dried amorphous SiO2 substrate with exposed, strained silicon sites and 1.4 × 10¹⁴ free OH groups per cm², C atom (bonded to 3 H and C; 0.4 Å below the adsorbate-free surface's top heavy atom; one of 2 alike) of intact adsorbed AlEt3, coverage 0.69 per nm² | HSE06 ΔSCF on r2SCAN+rVV10 geometries (remark: its lab check passed, but had no case like this; one small patch, and a learned potential made the glass; the surface is metastable, as it has a lower form; at best metastable, as a reacted form is lower) | core-level C 1s binding energy (from the vacuum level of the adsorbate-free surface, calibrated to one measured line): 289.57 eV
clean Cu(111), C atom (bonded to 3 H and O; one of 2 alike) of intact adsorbed SiMe2(OMe)2, coverage 1.14 per nm² | PBEsol ΔSCF on r2SCAN+rVV10 geometries (remark: its lab check passed, but had no case like this; the hole is probably overscreened in this small cell) | core-level C 1s binding energy (from the Fermi level, calibrated to one measured line): 286.54 eV
bare wurtzite ZnO(10-10) surface, C atom (in C2H6N; bonded to 3 H and N; one of 2 alike) of the adsorbed product of the step ZrCp(NMe2)3 → Zr(C5H5)(NMe2)2* + NMe2*, coverage 0.75 per nm² | r2SCAN ΔSCF on r2SCAN+rVV10 geometries (remark: its lab check passed, but had no case like this; the product may have lower forms) | core-level C 1s binding energy (from the vacuum level of the adsorbate-free surface, calibrated to one measured line): 290.11 eV
fully NH-covered TiN(111), with NH on the N sites that continue the bulk lattice, C atom (bonded to 2 H, C and Al; one of 3 alike) of intact adsorbed AlEt3, coverage 1.08 per nm² | r2SCAN ΔSCF on r2SCAN+rVV10 geometries (remark: its lab check passed, but had no case like this; an idealized termination; the hole is probably overscreened in this small cell) | core-level C 1s binding energy (from the Fermi level, calibrated to one measured line): 283.77 eV
clean Ta(110), C atom (bonded to 3 H and C) of intact adsorbed EtOH, coverage 0.81 per nm² | PBEsol ΔSCF on r2SCAN+rVV10 geometries (remark: at best metastable, as a reacted form is lower) | core-level C 1s binding energy (from the Fermi level, calibrated to one measured line): 285.47 eV
hydroxyl-terminated bixbyite In2O3(111) with 3.4 bridging OH groups per square nanometer, C atom (in C8H24N4Ta; bonded to 3 H and N; one of 8 alike) of the adsorbed product of the step O-H* + Ta(NMe2)5 → O-Ta(NMe2)4* + HNMe2, coverage 0.56 per nm² | r2SCAN ΔSCF on r2SCAN+rVV10 geometries (remark: its lab check passed, but had no case like this; the product may have lower forms) | core-level C 1s binding energy (from the vacuum level of the adsorbate-free surface, calibrated to one measured line): 290.18 eV
clean m-HfO2(001), C atom (in C4F4; bonded to F and C, and to O of the surface) of reacted hexafluorobutadiene (split into C4F4 (on Hf and O) and 2 × F (on Hf)), coverage 0.95 per nm² | PBEsol ΔSCF on r2SCAN+rVV10 geometries (remark: its lab check passed, but had no case like this; the surface is metastable, as it has a lower form; other products may be lower; less sure, as electrons probably drifted into a level that the hole pulls down) | core-level C 1s binding energy (from the vacuum level of the adsorbate-free surface, calibrated to one measured line): 295.43 eV
clean Cu2O(111), C atom (bonded to 3 H and N; one of 2 alike) of intact adsorbed SiMe3(NMe2), coverage 0.81 per nm² | r2SCAN ΔSCF on r2SCAN+rVV10 geometries (remark: its lab check passed, but had no case like this; another termination may be more stable; the surface is metastable, as it has a lower form) | core-level C 1s binding energy (from the vacuum level of the adsorbate-free surface, calibrated to one measured line): 290.96 eV
clean Pt(111), C atom (bonded to 3 H and Si; one of 2 alike) of intact adsorbed SiMe2(NMe2)2, coverage 0.94 per nm² | r2SCAN ΔSCF on r2SCAN+rVV10 geometries (remark: its lab check passed, but had no case like this) | core-level C 1s binding energy (from the Fermi level, calibrated to one measured line): 284.19 eV
clean m-ZrO2(-111), C atom (bonded to H, 2 C and Mg; one of 3 alike) of intact adsorbed MgCp2, coverage 0.75 per nm² | HSE06 ΔSCF on r2SCAN+rVV10 geometries (remark: its lab check passed, but had no case like this; partly dissociated, with a bond stretched by over 18%) | core-level C 1s binding energy (from the vacuum level of the adsorbate-free surface, calibrated to one measured line): 289.21 eV
hydroxylated α-Al2O3(0001), with 15.3 bridging OH per nm², C atom (in C2H5Al; bonded to 2 H and Al) of the adsorbed product of the step O-AlMe2* + O → O-AlMe(CH2)* + OH (earlier: AlMe3 monomer binds at O-H and loses Me as CH4), coverage 0.73 per nm² | HSE06 ΔSCF on r2SCAN+rVV10 geometries (remark: its lab check passed, but had no case like this; the product may have lower forms; less sure, as electrons probably drifted into a level that the hole pulls down; about the mean of a spin-split line) | core-level C 1s binding energy (from the vacuum level of the adsorbate-free surface, calibrated to one measured line): 288.19 eV
amorphous Ta2O5 surface at a coverage of 4.7 OH per nm², C atom (in C6H17HfN2O; bonded to 2 H, N and C; one of 2 alike) of the adsorbed product of the step O-Hf(NEtMe)3* + H2O → O-Hf(NEtMe)2(OH)* + HNEtMe (earlier: Hf(NEtMe)4 binds at O-H and loses NEtMe as HNEtMe), coverage 0.79 per nm² | r2SCAN ΔSCF on r2SCAN+rVV10 geometries (remark: its lab check passed, but had no case like this; one small patch, and a learned potential made the glass; the surface is metastable, as it has a lower form; the product may have lower forms) | core-level C 1s binding energy (from the vacuum level of the adsorbate-free surface, calibrated to one measured line): 290.00 eV
bare GaN(10-10), C atom (bonded to H, 2 C and Ru; C-C 1.42 to 1.52 Å, C-Ru 2.23 Å; one of 2 alike) of intact adsorbed RuCp2, coverage 1.01 per nm² | r2SCAN ΔSCF on r2SCAN+rVV10 geometries (remark: its lab check passed, but had no case like this; partly dissociated, with a bond stretched by over 18%) | core-level C 1s binding energy (from the vacuum level of the adsorbate-free surface, calibrated to one measured line): 288.83 eV
clean Mo(110), C atom (bonded to H and 2 C, and to Mo of the surface; C-C 1.46 to 1.47 Å, C-surface Mo 2.45 Å) of intact adsorbed (benzene)(1,3-cyclohexadiene)ruthenium, coverage 0.89 per nm² | PBEsol ΔSCF on r2SCAN+rVV10 geometries (remark: its lab check passed, but had no case like this; partly dissociated, with a bond stretched by over 18%) | core-level C 1s binding energy (from the Fermi level, calibrated to one measured line): 284.55 eV
bare Ru(0001), C atom (bonded to H, 2 C and Mo; C-C 1.47 to 1.48 Å, C-Mo 2.23 Å) of intact adsorbed Mo(C6H6)2, coverage 0.99 per nm² | r2SCAN ΔSCF on r2SCAN+rVV10 geometries (remark: its lab check passed, but had no case like this; partly dissociated, with a bond stretched by over 18%; at best metastable, as a reacted form is lower) | core-level C 1s binding energy (from the Fermi level, calibrated to one measured line): 283.67 eV
adsorbate-free cubic-phase TaN(100) with structural distortion, C atom (bonded to 3 H and N; one of 10 alike) of intact adsorbed Ta(NMe2)5, coverage 0.65 per nm² | r2SCAN ΔSCF on r2SCAN+rVV10 geometries (remark: its lab check passed, but had no case like this; the thin slab distorts; the surface is metastable, as it has a lower form; partly dissociated, with a bond stretched by over 18%; the slab is probably too thin, so it may be 0.4 eV off) | core-level C 1s binding energy (from the Fermi level, calibrated to one measured line): 286.12 eV
amorphous Si3N4 with NH2 and NH surface densities of 4.3 and 4.3 nm⁻², respectively, C atom (in a molecule with no bond to the surface; bonded to 2 H and 2 C; 2.4 Å above the adsorbate-free surface's top heavy atom) of intact adsorbed Ru(EtCp)2, coverage 0.86 per nm² | r2SCAN ΔSCF on r2SCAN+rVV10 geometries (remark: its lab check passed, but had no case like this; one small patch, and a learned potential made the glass; the surface is metastable, as it has a lower form) | core-level C 1s binding energy (from the vacuum level of the adsorbate-free surface, calibrated to one measured line): 289.54 eV
clean hexagonal 4H-SiC(11-20), surface C atom (bonded to 3 Si, and to P of the adsorbate; level with the adsorbate-free surface's top heavy atom) beside reacted PH3 (split into PH2 (on C) and H (on Si)), coverage 0.93 per nm² | PBEsol ΔSCF on r2SCAN+rVV10 geometries (remark: its lab check passed, but had no case like this; other products may be lower) | core-level C 1s binding energy (from the vacuum level of the adsorbate-free surface, calibrated to one measured line): 289.35 eV | core-level C 1s binding-energy shift (relative to the substrate's own line): 1.25 eV
bare diamond(100), with symmetric dimers (2×1), surface C atom (bonded to 3 C, and to C of the adsorbate; 0.1 Å above the adsorbate-free surface's top heavy atom; one of 2 alike) beside reacted acetylacetone (enol) (split into C5H7O2 (on C) and H (on C)), coverage 0.99 per nm² | PBEsol ΔSCF on r2SCAN+rVV10 geometries (remark: other products may be lower) | core-level C 1s binding energy (from the vacuum level of the adsorbate-free surface, calibrated to one measured line): 290.66 eV | core-level C 1s binding-energy shift (relative to the substrate's own line): -0.40 eV
bare W(110), C atom (in C4H10AlO; bonded to 3 H and Al) of the adsorbed product of the step AlMe2(OiPr) → AlMe(OiPr)* + Me*, coverage 0.88 per nm² | r2SCAN ΔSCF on r2SCAN+rVV10 geometries (remark: its lab check passed, but had no case like this; the product may have lower forms; a charge-transfer final state, so the main line may lie higher) | core-level C 1s binding energy (from the Fermi level, calibrated to one measured line): 283.55 eV
clean (100) surface of germanium with p(2×2) ordering of buckled dimers, C atom (in C6H18N3Sn; bonded to 3 H and N; one of 6 alike) of the adsorbed product of the step Sn(NMe2)4 → Sn(NMe2)3* + NMe2*, coverage 0.78 per nm² | r2SCAN ΔSCF on r2SCAN+rVV10 geometries (remark: its lab check passed, but had no case like this; the product may have lower forms) | core-level C 1s binding energy (from the vacuum level of the adsorbate-free surface, calibrated to one measured line): 290.83 eV
amorphous InGaZnO4 with 6.9 OH per nm², C atom (in C8H19N2OW; bonded to 3 H and C; one of 6 alike) of the adsorbed product of the step O-W(NtBu)2(NMe2)* + H2O → O-W(NtBu)2(OH)* + HNMe2 (earlier: W(NtBu)2(NMe2)2 binds at O-H and loses NMe2 as HNMe2), coverage 0.86 per nm² | PBEsol ΔSCF on r2SCAN+rVV10 geometries (remark: its lab check passed, but had no case like this; one small patch, and a learned potential made the glass; the surface is metastable, as it has a lower form; the product may have lower forms) | core-level C 1s binding energy (from the vacuum level of the adsorbate-free surface, calibrated to one measured line): 289.50 eV
clean Rh(111), C atom (in C2H6N; bonded to 3 H and N; one of 2 alike) of the adsorbed product of the step SiMe3* → SiMe2* + Me* (earlier: SiMe3(NMe2) dissociates at its bond to NMe2), coverage 1.01 per nm² | RPBE ΔSCF on r2SCAN+rVV10 geometries (remark: its lab check passed, but had no case like this; the product may have lower forms) | core-level C 1s binding energy (from the Fermi level, calibrated to one measured line): 285.03 eV
Ir(111), with a quarter layer of O in fcc hollows (2×2), C atom (bonded to 2 H and 2 C; one of 5 alike) of intact adsorbed (1,5-cyclooctadiene)(ethylcyclopentadienyl)iridium, coverage 0.98 per nm² | PBEsol ΔSCF on r2SCAN+rVV10 geometries (remark: its lab check passed, but had no case like this; the hole is probably overscreened in this small cell; a charge-transfer final state, so the main line may lie higher) | core-level C 1s binding energy (from the Fermi level, calibrated to one measured line): 285.39 eV